1. Rh₈AgAu [P2/m]: r2SCAN+SOC formation energy 0.08 eV per atom
2. MnFeCoNi [I4̄m2]: DFT-PBEsol bulk modulus 240 GPa
3. Al₃NbO₇ [Pnma]: MACE-MPA-0+D3(BJ) (machine-learned potential) volume 12.9 Å³ per atom
4. Nb₈Au [I4/mmm]: vdW-DF2 density of states within about 0.2 eV of the Fermi level 1.006 states/eV per atom
5. C₂Cl₄ [P2₁/c], pressure: 2 GPa: HSE06+D3 calculated band gap 4.68 eV
6. MnGeTe₃ [R3̄], ferromagnetic order: N12 magnetic moment 0.63 μB per atom
7. 2H-BaNiO3 [P63/mmc], -1% biaxial strain in the (0001) plane: hybrid DFT (HSE06) strain normal to the (0001) plane 0.252 %
8. TaIrGe [P4̄2m]: PET-MAD-S 1.6 (machine-learned potential) volume 18.4 Å³ per atom
9. C₂H₇N₃Se₂ [P1̄]: rVV10 shear modulus (Hill average) 10.36 GPa, Young's modulus (Hill average) 26.79 GPa, Poisson's ratio (Hill average) 0.292
10. AlSeCl7 [P1]: PET-MAD-S 1.6+D3(BJ) (machine-learned potential) formation energy -1.11 eV per atom
11. Ta₇V [Pmmm], under biaxial strain of -1.6% in the (100) plane: PBEsol+DMFT largest lasting moment of a d shell in the paramagnet 0.601 μB, largest instantaneous moment of a d shell 1.945 μB, mass enhancement of the quasiparticles 1.123
12. CuTa3Nb2Ru6 [P4mm]: hybrid DFT (HSE06) density of states within about 0.4 eV of the Fermi level 0.320 states/eV per atom
13. Co₂Zn₂GaSn [Amm2]: MACE-MPA-0 (machine-learned potential) volume 16.1 Å³ per atom
14. ordered Hf₀.₇₅Zr₀.₂₅PdGe [Pm], under biaxial strain of +0.5% in the (001) plane: hybrid DFT (HSE06) calculated band gap 0.00 eV
15. ordered Si₀.₅Ge₀.₅S₂ [C2]: DFT-PBEsol electron effective mass 1.04 electron masses
16. MnOs6Al5 [Cmmm], on the lattice of MnFe6Al5: DFT-PBEsol mean distance to the nearest neighbour 2.442 Å, mean distance from the Os site to its 14 nearest neighbours 2.611 Å